DFT results

Crystal & Case & Method & Remark & Average reaction energy per molecule [eV] \\
\hline
native oxide of Co metal (wurtzite CoO(0001) model, 5.7 bridging OH groups per nm²) & full inhibitor layer of ethanol (bound by EtOH + OH* → C2H5O* + H2O), inhibitor coverage 5.7 nm⁻² (molecules), 1.40 nm² cell & rev-vdW-DF2//r2SCAN+rVV10 & r2SCAN+rVV10 missed its lab check on layers' densities and losses; this method nearly closes the oxide's gap & -0.08 \\
TiN (100), bare & full inhibitor layer of acetone (bound by acetone → C3H5O* + ½ H2), inhibitor coverage 3.4 nm⁻² (molecules), 1.78 nm² cell & RPBE//r2SCAN+rVV10 & r2SCAN+rVV10 missed its lab check on layers' densities and losses & -0.07 \\
clean Ru(0001) surface & full inhibitor layer of (tert-butyl)(dimethylamino)dimethylsilane (bound by SiMe2(tBu)(NMe2) → SiC8H20N* + ½ H2), inhibitor coverage 1.9 nm⁻² (molecules), 1.57 nm² cell & r2SCAN+rVV10 & this method missed its lab check on layers' densities and losses & -1.46 \\
clean Mo(110) surface & full inhibitor layer of 1-hexene (bound by BuCHCH2 → BuCHCH2*), inhibitor coverage 3.3 nm⁻² (molecules), 1.54 nm² cell & rev-vdW-DF2//r2SCAN+rVV10 & r2SCAN+rVV10 missed its lab check on layers' densities and losses; another form of the layer is likelier & -1.90 \\